First-principles data

Calculations on the initial uptake of isopropoxodimethylaluminium with no inhibitor on clean Co(0001) vs. amorphous SiO2 with 4.1 OH/nm² (gas-phase precursor at a pressure of 10 Pa) with transition-state theory on optB88-vdW//r2SCAN+rVV10 (no better than guessing on published processes) (remark: r2SCAN+rVV10 missed its lab check on sticking probabilities; first steps on ideal surfaces, not a film's selectivity; one patch of a glass that a learned potential made; the reference surface relaxed to a lower form; the slab has a lower form; this approach missed its lab check on selectivity; uptake on SiO2 may be too high) yield a log10 of the ratio of the uptake rate on Co(0001) to that on SiO2 at 150 °C of 0.0, a log10 of the ratio of the uptake rate on Co(0001) to that on SiO2 at 250 °C of 0.0 and a log10 of the ratio of the uptake rate on Co(0001) to that on SiO2 at 350 °C of 0.0.
With r²SCAN, we obtain for a free-standing 0.63 nm thick (100) film of Mo (Im-3m) (4 atomic layers, with 10.1 F atoms/nm² adsorbed in an ordered layer on the top face, 300 K, current along [011]) (remark: not checked against measurements) a ballistic electrical conductance per unit transverse length of 6.25 G₀/nm, a Sharvin conductance per unit cross section G_Sh/A of 0.767 ×10¹⁵ S/m², a ballistic G/A as a fraction of the bulk value of 0.667 and a ratio of electrical conductivity to that of the bulk for a common constant relaxation time of 0.398.
Calculations on single Bi atom on Se-deficient freestanding monolayer 1H-WSe2, two neighbouring Se atoms removed from the top surface with RPBE on r2SCAN+rVV10 geometries (remark: not checked against measurements) yield an out-of-plane diffusion barrier across the sheet from the top side, from the landing site of 6.33 eV and a crossing barrier from the lower face to the upper face, with the landed adatom as initial state of 4.25 eV.
Calculations on thiophene adsorbed on bare NiSi(010), in the setting Pnma, whose b is the shortest axis (intact molecule, surface coverage 0.89 nm^-2) with r2SCAN+rVV10 (remark: not checked against measurements; the thin slab distorts; the surface is metastable, as it has a lower form) yield an adsorption energy E_ads (negative = exothermic) of -2.31 eV.
Calculations on monoclinic (P21/c) Hf0.5Zr0.5O2 with Y on 3.12% of cation sites and H on 1.56% of anion sites (σ = 0, single SQS configuration, Zr16Hf15YO63H) with r2SCAN+rVV10 yield an average Bader charge of Y of 2.22 e, an average Bader charge of Hf of 2.72 e, an average Bader charge of Zr of 2.68 e, an average Bader charge of O of -1.35 e and an average Bader charge of H of -0.64 e.
With CCSD(T)//ωB97X-D3(BJ), we obtain for the gas-phase dissociative electron attachment e⁻ + Hf(NMe2)(OH)2 → Hf(OH)2 + NMe2⁻ (remark: not checked against measurements) a 0 K thermochemical threshold energy of 3.19 eV.
Calculations on an O atom (neighbours Ga at 1.94 Å (which has 5 O), Zn at 1.96 Å (4 O), In at 2.21 Å (6 O), In at 2.25 Å (5 O); 2.45 Å from the defect) at an O vacancy (charge 0; the missing O was bonded to 3 In and 1 Zn; nearest metals In at 1.9 Å, In at 2.2 Å, Zn at 2.3 Å, In at 2.3 Å and Zn at 3.2 Å) in amorphous InGaZnO_x (In/Ga/Zn molar ratio 4/2/3) with r²SCAN (remark: such values missed their lab check; a learned potential made the glass; it may ionize in a larger cell; the sign means little, as η is near 1) yield a C_Q(¹⁷O) of 2.60 MHz and an asymmetry parameter η of the electric field gradient tensor of 0.91.
With LAK on r2SCAN+rVV10 geometries, we obtain for substitutionally doped 2H-MoSe2 (P63/mmc, V on Mo, site fraction 12.5%, N_V = 2.0×10²¹ cm⁻³) (layered bulk, neutral dopants in a periodic supercell, undoped r2SCAN+rVV10 lattice parameters, without SOC) (remark: not checked against measurements) a VBM shift upon doping, with host-core alignment of 0.220 eV, a fraction of spectral weight preserved at the valence band edge of 85 %, a V contribution to the valence band maximum of 20 %, an exchange splitting of the valence band maximum (minority minus majority spin) of 0.180 eV, a ΔE_CBM (doped minus undoped, host cores aligned) of 0.090 eV and a conduction-band-edge spectral weight after doping of 97 %.